Simulation summary

- NaO2 in Pbca: r2SCAN effective density of valence states at 300 K 2.9e+20 per cm³, distance to the next valence band of its spin 0.00 eV, distance to the valence top of the other spin 0.47 eV
- Rb2NaMn3F12 in P-1: r2SCAN+U effective density of valence states at 300 K 3e+20 per cm³, distance to the next valence band of its spin 0.00 eV, distance to the valence top of the other spin 2.36 eV
- KMnFe₂Br₈ in No. 1: r2SCAN+U+rVV10 effective density of valence states at 300 K 3.1e+20 per cm³, distance to the next valence band of its spin 0.54 eV, distance to the valence top of the other spin 0.52 eV
- Li₃CrO₄ in No. 7: r2SCAN+U effective density of valence states at 300 K 4.8e+20 per cm³, distance to the next valence band of its spin 0.00 eV, distance to the valence top of the other spin 2.38 eV
- Mg₂MnSnO₆ in No. 146: r2SCAN+U effective density of valence states at 300 K 1.6e+21 per cm³, distance to the next valence band of its spin 0.02 eV, distance to the valence top of the other spin 0.11 eV
- CeCuS₂ in No. 14: r2SCAN effective density of valence states at 300 K 2.7e+20 per cm³, distance to the next valence band of its spin 0.00 eV, distance to the valence top of the other spin 0.79 eV
- Na₂VBr₄ in No. 65: r2SCAN+U+rVV10 effective density of valence states at 300 K 9.1e+19 per cm³, distance to the next valence band of its spin 0.13 eV, distance to the valence top of the other spin 1.70 eV
- Gd(NO₃)₃·6H₂O in No. 2: r2SCAN+rVV10 effective density of valence states at 300 K 1e+21 per cm³, distance to the next valence band of its spin 0.00 eV, distance to the valence top of the other spin 0.08 eV
- Y₂Mn₂O₇ in No. 227: r2SCAN+U effective density of valence states at 300 K 2.9e+20 per cm³, distance to the next valence band of its spin 0.00 eV, distance to the valence top of the other spin 0.01 eV
- KAm(SO₄)₂ in No. 2: r2SCAN effective density of valence states at 300 K 1e+21 per cm³, distance to the next valence band of its spin 0.01 eV, distance to the valence top of the other spin 1.51 eV
- ordered Cs₀.₅Rb₀.₅FeSe₂ in No. 5: r2SCAN+rVV10 effective density of valence states at 300 K 3.3e+19 per cm³, distance to the next valence band of its spin 0.17 eV, distance to the valence top of the other spin 0.03 eV
- C2H6KO10P2V2 in P-1: r2SCAN+U+rVV10 effective density of valence states at 300 K 9.2e+20 per cm³, distance to the next valence band of its spin 0.15 eV, distance to the valence top of the other spin 1.58 eV